First-principles data

PET-OMat-S (machine-learned potential) gives Ni2RuIrZr2Si4 [C222, orthorhombic] a Voigt–Reuss–Hill shear modulus of 77.04 GPa and a polycrystalline Young's modulus (Hill) of 202.0 GPa. DFT (PBE) predicts that NbTlC2 [P63mc, hexagonal] has a Voigt–Reuss–Hill shear modulus of 33.87 GPa, a polycrystalline Young's modulus (Hill) of 91.47 GPa, an elastic stiffness constant C11 of 194.1 GPa, an elastic stiffness constant C12 of 106.0 GPa and an elastic stiffness constant C13 of 39.17 GPa. PET-OMAD-S (machine-learned potential) gives In6GaAlN8 [Pm] a Voigt–Reuss–Hill shear modulus of 56.19 GPa and a polycrystalline Young's modulus (Hill) of 148.8 GPa. DFT (PBE) predicts that hexagonal tungsten(VI) oxide [P6/mmm, hexagonal] has a Voigt–Reuss–Hill shear modulus of 113.5 GPa, a polycrystalline Young's modulus (Hill) of 280.6 GPa, an E − E(P4/ncc) of 33.41 meV per atom, a Poisson's ratio (Hill) of 0.236 and a longitudinal wave velocity of the polycrystalline aggregate of 7.226 km s⁻¹. MACE-MPA-0 (machine-learned potential) gives Zr4MgO8 [R-3m, rhombohedral] a Voigt–Reuss–Hill shear modulus of 42.28 GPa, a polycrystalline Young's modulus (Hill) of 111.7 GPa, an elastic stiffness constant C11 of 214.8 GPa, an elastic stiffness constant C12 of 92.93 GPa, an elastic stiffness constant C13 of 50.47 GPa and an elastic stiffness constant C33 of 149.2 GPa. SevenNet-l3i5 (machine-learned potential) predicts that FeLaS3 [Pm-3m, cubic] has a Voigt–Reuss–Hill shear modulus of 27.46 GPa, a polycrystalline Young's modulus (Hill) of 75.80 GPa, an elastic stiffness constant C11 of 167.9 GPa, an elastic stiffness constant C12 of 74.45 GPa, an elastic stiffness constant C44 of 18.95 GPa and a Poisson's ratio (Hill) of 0.380. DFT (PBE) predicts that AlInO3 [R3c, rhombohedral] has a Voigt–Reuss–Hill shear modulus of 94.39 GPa, a polycrystalline Young's modulus (Hill) of 238.4 GPa, an elastic stiffness constant C11 of 351.5 GPa, an elastic stiffness constant C12 of 142.8 GPa and an elastic stiffness constant C13 of 81.35 GPa. SevenNet-0 (machine-learned potential) predicts that VMnCa2O6 [P4/mmm, tetragonal] has a Voigt–Reuss–Hill shear modulus of 62.64 GPa, a polycrystalline Young's modulus (Hill) of 162.5 GPa, an elastic stiffness constant C11 of 221.7 GPa, an elastic stiffness constant C12 of 98.75 GPa, an elastic stiffness constant C13 of 96.06 GPa and an elastic stiffness constant C33 of 180.9 GPa. PET-OMat-S (machine-learned potential) gives InGa2BSb4 [P3m1] a Voigt–Reuss–Hill shear modulus of 13.38 GPa, a polycrystalline Young's modulus (Hill) of 36.69 GPa, an elastic stiffness constant C11 of 74.62 GPa, an elastic stiffness constant C12 of 32.24 GPa, an elastic stiffness constant C13 of 27.26 GPa and an elastic stiffness constant C33 of 108.7 GPa. DFT (PBEsol) predicts that FeMgSrH6 [F-43m, cubic] has a Voigt–Reuss–Hill shear modulus of 22.60 GPa, a polycrystalline Young's modulus (Hill) of 60.68 GPa, an elastic stiffness constant C11 of 135.7 GPa, an elastic stiffness constant C12 of 28.39 GPa and an elastic stiffness constant C44 of 11.54 GPa. Stillinger-Weber (force field) gives Hg4Se3Te [P3m1, trigonal] (on the lattice of Cd4Se3Te) a Voigt–Reuss–Hill shear modulus of 16.68 GPa, a polycrystalline Young's modulus (Hill) of 44.98 GPa, an elastic stiffness constant C11 of 70.99 GPa, an elastic stiffness constant C12 of 38.87 GPa, an elastic stiffness constant C13 of 36.44 GPa and an elastic stiffness constant C33 of 78.78 GPa. MACE-MPA-0 (machine-learned potential) predicts that Co4ErSi [P-6m2, hexagonal] has a Voigt–Reuss–Hill shear modulus of 61.64 GPa, a polycrystalline Young's modulus (Hill) of 163.7 GPa, an elastic stiffness constant C11 of 222.4 GPa, an elastic stiffness constant C12 of 113.8 GPa, an elastic stiffness constant C13 of 124.6 GPa and an elastic stiffness constant C33 of 263.3 GPa.